α-TiCl3 [R-3] by rev-vdW-DF2 => density of states within about 0.2 eV of the Fermi level 0.679 states/eV per atom, spin polarisation near the Fermi level 99.87 %, largest spin moment on one atom 0.834 μB
SnSiO4 [P21212], (010) surface, 7.4 Å film by DFT (PBEsol) => surface energy 1.15 J/m²
AgCuTi4 (110) surface [P4/mmm], 8.2 Å thick film by r²SCAN+rVV10 => density of states within about 0.2 eV of the Fermi level 1.341 states/eV per atom
KAgIn2Se2 [P-3m1], (11-20) surface, 4.1 Å film by DFT (PBE) => ionization potential 4.30 eV
molybdenum mononitride [P6_3/mmc], neutral vacancy on the Mo sublattice (site 1 of 2), supercell of 32 atoms, under molybdenum-rich conditions by r2SCAN meta-GGA => defect formation energy 1.21 eV
B2Ir2Zn (101) surface [I4/mmm], 11.6 Å thick film by PET-OMat-S (machine-learned potential) => surface energy 1.86 J/m²
CN2Ti3 (10-10) surface [P-3m1], 7.9 Å thick film by DFT (PBE) => surface energy 2.95 J/m²
AlInN2 [Cm], As substituting for N (site 4 of 4), on 1 of 16 sublattice sites by revTPSS (remark: doubtful: it includes the strain energy of another functional's geometry) => substitution energy 2.55 eV